1. GaAl3P4 in P-43m, Gd on Ga's site, an ordered alloy, with the pure elements as reservoirs: rev-vdW-DF2 with HSE06 band edges (remark: not converged with the cell's size; the guest's 4f shell is frozen; not checked against measurements) formation energy with the Fermi level at midgap -0.04 eV, thermodynamically stable charge state at E_F = E_VBM + E_g/2 0.00 e
2. bixbyite Dy2O3, Ru_i, each chemical potential set to the energy per atom of the pure element: r²SCAN with HSE06 band edges (remark: a lower state may be missing; the guest's 4f shell is frozen; not checked against measurements) formation energy with the Fermi level at midgap 3.01 eV, thermodynamically stable charge state at E_F = E_VBM + E_g/2 2 e
3. luzonite Ga3AlAs4, Te_As, ordered alloy, chemical potentials referenced to the elemental phases: HSE06 (remark: not checked against measurements) formation energy with the Fermi level at midgap 0.43 eV, thermodynamically stable charge state at E_F = E_VBM + E_g/2 1 e, energy of formation for net charge +1 with the electron chemical potential at the VBM -0.40 eV
4. alpha-Si3N4, Ce_Si, Wyckoff position 6c, 4-fold coordinated by N, mean distance 1.74 Å, elemental reservoirs: HSE06 (remark: a hybrid suits this metal reservoir poorly; not checked against measurements) formation energy with the Fermi level at midgap 2.07 eV, thermodynamically stable charge state at E_F = E_VBM + E_g/2 -1 e, energy of formation for net charge +2 with the electron chemical potential at the VBM 0.26 eV, energy of formation for net charge 0 with the electron chemical potential at the VBM 2.23 eV, energy of formation for net charge -1 with the electron chemical potential at the VBM 5.13 eV, energy of formation for net charge -2 with the electron chemical potential at the VBM 10.58 eV
5. Al8SbAs7 in F-43m, interstitial Ti, an ordered alloy, with the pure elements as reservoirs: rev-vdW-DF2 with HSE06 band edges (remark: a lower state may be missing; not checked against measurements) formation energy with the Fermi level at midgap 1.40 eV, thermodynamically stable charge state at E_F = E_VBM + E_g/2 1 e
6. 3R-MoS2, vanadium-for-Mo substitution, each chemical potential set to the energy per atom of the pure element: r²SCAN+rVV10 with HSE06 band edges (remark: not checked against measurements) formation energy with the Fermi level at midgap -0.53 eV, thermodynamically stable charge state at E_F = E_VBM + E_g/2 -1 e
7. Al2SbAs in P-4m2, interstitial Zn, an ordered alloy, with the pure elements as reservoirs: r²SCAN+rVV10 with HSE06 band edges (remark: a lower state may be missing; not checked against measurements) formation energy with the Fermi level at midgap 1.68 eV, thermodynamically stable charge state at E_F = E_VBM + E_g/2 1 e
8. cubic La2O3, In_La, Wyckoff site 8a, coordination number 6 with O ligands, mean distance 2.45 Å, each chemical potential equal to the energy per atom of the pure element: r²SCAN with HSE06 band edges (remark: not checked against measurements) formation energy with the Fermi level at midgap 5.42 eV, thermodynamically stable charge state at E_F = E_VBM + E_g/2 0.00 e
9. GaAlSb2 in P-4m2, Mo_Ga, ordered alloy, chemical potentials referenced to the elemental phases: r²SCAN+rVV10 with HSE06 band edges (remark: not checked against measurements) formation energy with the Fermi level at midgap 3.02 eV, thermodynamically stable charge state at E_F = E_VBM + E_g/2 1 e
10. Ga3AlP4 in P-43m, Rh_Ga, ordered alloy, chemical potentials referenced to the elemental phases: r²SCAN with HSE06 band edges (remark: a lower state may be missing; not checked against measurements) formation energy with the Fermi level at midgap 1.82 eV, thermodynamically stable charge state at E_F = E_VBM + E_g/2 0.00 e
11. Ge4SeS3 in P-1, Pt_i, ordered alloy, chemical potentials referenced to the elemental phases: rev-vdW-DF2 with HSE06 band edges (remark: a lower state may be missing; not checked against measurements) formation energy with the Fermi level at midgap 0.42 eV, thermodynamically stable charge state at E_F = E_VBM + E_g/2 0.00 e
12. Ge4Se3S in P-1, Mg_i, ordered alloy, chemical potentials referenced to the elemental phases: r²SCAN+rVV10 with HSE06 band edges (remark: a lower state may be missing; not checked against measurements) formation energy with the Fermi level at midgap 0.01 eV, thermodynamically stable charge state at E_F = E_VBM + E_g/2 2 e
13. Mg3CdTe4 in P-43m, Hf_Cd, ordered alloy, chemical potentials referenced to the elemental phases: HSE06 (remark: a hybrid suits this metal reservoir poorly; not checked against measurements) formation energy with the Fermi level at midgap 1.08 eV, thermodynamically stable charge state at E_F = E_VBM + E_g/2 2 e, energy of formation for net charge +2 with the electron chemical potential at the VBM -1.67 eV, energy of formation for net charge +1 with the electron chemical potential at the VBM -0.29 eV, energy of formation for net charge 0 with the electron chemical potential at the VBM 2.03 eV
14. MgZn3Se4 in P-43m, Co_Mg, ordered alloy, chemical potentials referenced to the elemental phases: rev-vdW-DF2 with HSE06 band edges (remark: not checked against measurements) formation energy with the Fermi level at midgap 2.73 eV, thermodynamically stable charge state at E_F = E_VBM + E_g/2 0.00 e
15. sellaite (MgF2), Br_F, each chemical potential set to the energy per atom of the pure element: HSE06 (remark: not checked against measurements) formation energy with the Fermi level at midgap 5.55 eV, thermodynamically stable charge state at E_F = E_VBM + E_g/2 0.00 e, energy of formation for net charge +4 with the electron chemical potential at the VBM -0.15 eV, energy of formation for net charge +3 with the electron chemical potential at the VBM 0.56 eV, energy of formation for net charge +2 with the electron chemical potential at the VBM 1.27 eV, energy of formation for net charge +1 with the electron chemical potential at the VBM 3.24 eV
16. ZrSiO4 in I4_1/amd, Sb_Si, each chemical potential set to the energy per atom of the pure element: r²SCAN with HSE06 band edges (remark: not converged with the cell's size; not checked against measurements) formation energy with the Fermi level at midgap 7.44 eV, thermodynamically stable charge state at E_F = E_VBM + E_g/2 1 e
17. Ga7AlAs8 in F-43m, Bi on Ga's site, an ordered alloy, on the 4a site with 4 As neighbours at a mean 2.46 Å, with the pure elements as reservoirs: HSE06 (remark: not checked against measurements) formation energy with the Fermi level at midgap 2.63 eV, thermodynamically stable charge state at E_F = E_VBM + E_g/2 1 e, energy of formation for net charge +2 with the electron chemical potential at the VBM 1.49 eV, energy of formation for net charge +1 with the electron chemical potential at the VBM 1.89 eV, energy of formation for net charge 0 with the electron chemical potential at the VBM 2.78 eV
18. zinc-blende ZnS in F-43m, Br on S's site, with the pure elements as reservoirs: HSE06 (remark: not checked against measurements) formation energy with the Fermi level at midgap 0.62 eV, thermodynamically stable charge state at E_F = E_VBM + E_g/2 1 e, energy of formation for net charge +1 with the electron chemical potential at the VBM -1.07 eV
19. MgZnSe2 in P-4m2, N_i, ordered alloy, chemical potentials referenced to the elemental phases: HSE06 (remark: a lower state may be missing; not checked against measurements) formation energy with the Fermi level at midgap 3.54 eV, thermodynamically stable charge state at E_F = E_VBM + E_g/2 0.00 e, energy of formation for net charge +1 with the electron chemical potential at the VBM 2.53 eV, energy of formation for net charge 0 with the electron chemical potential at the VBM 3.54 eV, energy of formation for net charge -1 with the electron chemical potential at the VBM 5.08 eV
20. MgZn7Se8 in F-43m, Li_i, ordered alloy, chemical potentials referenced to the elemental phases: r²SCAN with HSE06 band edges (remark: a lower state may be missing; not checked against measurements) formation energy with the Fermi level at midgap -1.17 eV, thermodynamically stable charge state at E_F = E_VBM + E_g/2 1 e
21. Al4Sb3As in P-43m, Er on Al's site, an ordered alloy, with the pure elements as reservoirs: rev-vdW-DF2 with HSE06 band edges (remark: the guest's 4f shell is frozen; not checked against measurements) formation energy with the Fermi level at midgap 0.08 eV, thermodynamically stable charge state at E_F = E_VBM + E_g/2 0.00 e
22. YAG (Y3Al5O12), Ag_Al, Wyckoff site 16a, coordination number 6 with O ligands, mean distance 1.92 Å, each chemical potential equal to the energy per atom of the pure element: r²SCAN with HSE06 band edges (remark: not checked against measurements) formation energy with the Fermi level at midgap 9.35 eV, thermodynamically stable charge state at E_F = E_VBM + E_g/2 -1 e
23. Pb2ZrTiO6 in R3m, Fe_i, each chemical potential set to the energy per atom of the pure element: HSE06 (remark: a lower state may be missing; a hybrid suits this metal reservoir poorly; not checked against measurements) formation energy with the Fermi level at midgap 0.53 eV, thermodynamically stable charge state at E_F = E_VBM + E_g/2 2 e, energy of formation for net charge +5 with the electron chemical potential at the VBM -6.56 eV, energy of formation for net charge +4 with the electron chemical potential at the VBM -6.32 eV, energy of formation for net charge +3 with the electron chemical potential at the VBM -5.19 eV, energy of formation for net charge +2 with the electron chemical potential at the VBM -3.39 eV
24. cristobalite-like GeSe2 in I-42d, Pb_Ge, each chemical potential set to the energy per atom of the pure element: rev-vdW-DF2 with HSE06 band edges (remark: not checked against measurements) formation energy with the Fermi level at midgap 0.79 eV, thermodynamically stable charge state at E_F = E_VBM + E_g/2 0.00 e